DFT results

Ni9Ge2Si (P4/mmm) | r²SCAN | density of states at the Fermi energy: 0.49 per eV per atom
Co2AsTe2 (P6_3/mmc) | r²SCAN+rVV10 | 3d-projected local density of states at the Fermi level per eV per cobalt atom: 0.69 | 4s-projected local density of states at the Fermi level per eV per arsenic atom: 0.014 | 4p-projected local density of states at the Fermi level per eV per arsenic atom: 0.21 | 5s-projected local density of states at the Fermi level per eV per tellurium atom: 0.022 | 5p-projected local density of states at the Fermi level per eV per tellurium atom: 0.31